DFT results

Crystal	Symmetry	System	Method	Remark	Result
adsorbed cyclo[CH$_{2}$CH$_{2}$CH$_{2}$CH$_{2}$CH$_{2}$CH$_{2}$] on tetragonal MoSi$_{2}$(110) with Mo/Si termination	-	-	rev-vdW-DF2	-	ZPE change on adsorption -0.01 eV; net atoms-in-molecules (AIM) charge of the adsorbate -0.03 e; work function change upon adsorption at one adsorbate per 1.25 nm² -0.38 eV; upper end of the adsorbate's harmonic vibrational spectrum 2978 cm^-1
SiHMe3 adsorbed on hydroxylated monoclinic HfO2(001), with 7.6 bridging OH per nm²	-	coverage 0.95 per nm², intact	rev-vdW-DF2//r2SCAN+rVV10	not checked against measurements	adsorption energy, defined as E(adsorbate/surface) − E(surface) − E(free adsorbate) -0.57 eV
reaction Al(hfac)I* → AlI* + hfac* on Al/Cu-terminated θ-CuAl2(101)	-	hfac: hexafluoroacetylacetonate	optB88-vdW//rev-vdW-DF2	this method puts whole depositions too far uphill; the surface itself rearranges	reaction energy at infinite separation of the adsorbed species 0.90 eV
Ru	Fm-3m, cubic	stretched along [211], otherwise unconstrained	DFT-r2SCAN	-	transverse strain perpendicular to the loading direction and to [01-1] at 1% tensile strain -0.2 %; transverse strain perpendicular to the loading direction and to [01-1] at 2.5% tensile strain -0.4 %; transverse strain perpendicular to the loading direction and to [01-1] at 5% tensile strain -0.8 %
ZrSiO4	I41/amd	N on O's site next to Y on Zr's site, in its lowest form at each charge	DD-r2SCAN	the pair may not be bound; not checked against measurements	relaxation volume at charge -1, Fermi level at the top of the valence band 11.0 Å3; defect relaxation volume in charge state -1 at E$_{F}$ = E$_{CBM}$ 6.7 Å3
cubic Y2O3	Ia-3	Ge on Y's site next to a vacancy of O, charge 0, spin 1/2, on the Y site with 6 O at a mean 2.28 Å, about C1 symmetry, nucleus: O with 3 Y at 2.14 to 2.23 Å, 3.0 Å from the atom with the most spin	DFT-HSE06	this charge is never the stable one	atomic p spin population ρ$_{p}$ (PAW sphere) 0.029 electrons
silicon vacancy near the interface of HfO$_{2}$/SiO$_{2}$ on the (001) surface of Si	-	4-fold Si-coordinated site in Si, 1.7 Å away from interface 1, where the upper Si(001) face meets SiO$_{2}$	DFT-r2SCAN	one site in one model; a nearby site is lower; a lower state of another sort isn't counted; the defect moves or rebonds away from this site; includes a wider rearrangement of the stack; the same calculation in HSE06 missed its lab check	defect effective U parameter centered on charge state 0 0.34 eV
the reaction H2O2* → OOH* + H* on Ir(111) precovered with 3.1 acac per nm²	-	1.61 nm² cell, acac: acetylacetonate	harmonic transition-state theory on optB88-vdW//rev-vdW-DF2	the same calculation in rev-vdW-DF2 missed its lab check on clean surfaces' barriers; the layer has a lower arrangement that the search missed; the search may have missed a lower arrangement of the layer; any barrier to entering the layer is left out	log10 of the unblocked reaction probability per gas-surface encounter at 300 °C (no blocking by the layer) -3.5